gallium phosphide (GaP), migration of the chromium interstitial, path: the lowest for long-range travel, charge +1 by HSE06 (remark: not checked against measurements) → migration energy barrier 0.73 eV, migration volume (positive if pressure raises the barrier) 5.1 Å3, ∂Em/∂ε_biax in the (001) plane, tensile strain positive -32 meV/%, minimum strain derivative of the migration barrier over orientations, uniaxial stress along [110] (tensile strain positive) -31 meV/%, max. dE_m/dε over orientations (uniaxial stress ∥ [110], tensile ε > 0) 0 meV/%
diffusion of the pair of substitutional P and a vacancy on Si sites along the coincidence interface of C54 TiSi2(001) with Si-terminated 3C-SiC(111), matched at 3:7 surface cells, rotated by 10.7°, SiC strained by 1.6% and 1%, with a the shortest axis and c the longest by RPBE (remark: the same calculation in r2SCAN missed its lab check; an idealized interface) → energy barrier to migration along [110] 1.79 eV, in-plane diffusion barrier normal to [110] 1.79 eV, lowest-direction migration energy relative to bulk 1.18 eV, migration barrier in the easiest direction minus the bulk's, plus the segregation energy -0.79 eV
alpha-titanium [P6_3/mmc], vacancy-mediated nickel diffusion on the titanium sublattice, path: the lowest for long-range travel within one plane by PBEsol → migration energy barrier 0.81 eV
OsAl [Pm-3m], vacancy-mediated beryllium diffusion, replacing aluminum, with an aluminum-site vacancy as its partner by PBEsol on r2SCAN geometries (remark: not checked against measurements; an upper bound; activation energies built on it missed their lab check) → migration barrier in all three dimensions 3.63 eV, peak energy of the highest impurity–vacancy exchange step, measured from the most strongly bound impurity–vacancy pair 3.10 eV
iridium oxide (IrO2) [P4_2/mnm], vacancy-mediated tantalum diffusion, replacing iridium, with an iridium-site vacancy as its partner by RPBE on r2SCAN geometries (remark: not checked against measurements; a lower path may be missing; activation energies built on it missed their lab check) → activation energy for migration in the [001] direction 4.84 eV, upper bound on the migration barrier for three-dimensional diffusion 4.87 eV, peak energy of the highest impurity–vacancy exchange step, measured from the most strongly bound impurity–vacancy pair 3.25 eV
Ti adatom on TiSi2(021) (C49 structure, Si-terminated), top atoms rearranged into the most stable geometry found in the bulk-terminated surface cell by RPBE (remark: the same calculation in r2SCAN missed its lab check on pure metals' adatoms; a lower path may exist; uses lower magnetic states in which it wasn't relaxed) → activation energy for migration across [100] 1.18 eV, E_f + Em, diffusion ⊥ [100], stoichiometric, 300 °C 2.68 eV
iridium monosilicide (IrSi) [Pnma], migration of the lithium interstitial, lattice parameters b < a < c by PBEsol on r2SCAN geometries (remark: not checked against measurements) → activation energy for migration in the [010] direction 1.42 eV, Em in the (100) plane 1.71 eV, migration barrier in all three dimensions 2.28 eV, solution energy at the highest saddle point, relative to bulk Li 1.94 eV
diffusion of the Ir vacancy in bulk IrAl by RPBE (remark: the same calculation in r2SCAN missed its lab check) → activation energy for migration 4.24 eV
diffusion of the pair of substitutional As and a vacancy on Si sites along the (103)[010] symmetric tilt grain boundary in C11b WSi2 by RPBE (remark: not checked against measurements) → energy barrier to migration along [010] 1.57 eV, energy barrier to migration along [-301] 2.01 eV, lowest-direction migration energy relative to bulk 0.65 eV, migration barrier in the easiest direction minus the bulk's, plus the segregation energy -0.38 eV
hafnium carbide (HfC) [Fm-3m], migration of the magnesium interstitial by r2SCAN (remark: not checked against measurements) → migration barrier in all three dimensions 1.62 eV, solution energy at the highest saddle point, relative to bulk Mg 9.31 eV
TaN [P-6m2], Zn migration by the interstitial mechanism by r2SCAN (remark: not checked against measurements) → Em in the (001) plane 2.95 eV, upper bound on the migration barrier for three-dimensional diffusion 4.49 eV, solution energy at the highest saddle point, relative to bulk Zn 12.67 eV
diffusion of the pair of substitutional Si and a vacancy on Cu sites along the (211) twin boundary in θ-CuAl2 by RPBE (remark: not checked against measurements; a path might leave an antisite behind; a lower path may exist) → energy barrier to migration along [01-1] 1.38 eV, in-plane diffusion barrier normal to [01-1] 1.38 eV, lowest-direction migration energy relative to bulk 0.49 eV, migration barrier in the easiest direction minus the bulk's, plus the segregation energy 0.05 eV